| Crystal | System | Functional | Remark | r_min(Ti-Ti) within the cluster [Å] | d_min to surface Pt [Å] | sum of the Bader charges of the cluster atoms [e] | Total Hirshfeld spin moment of the cluster [Bohr magnetons] | Metal–support adhesion energy of the whole cluster, with the free cluster held in its adsorbed shape (positive if bound) [eV] |
|---|---|---|---|---|---|---|---|---|
| a 5-atom Ti cluster on Pt(111) | lowest flat-lying form | r2SCAN+rVV10 | the program warned about an electronic state | 2.96 | 2.33 | 5.29 | 0.3 | 22.30 |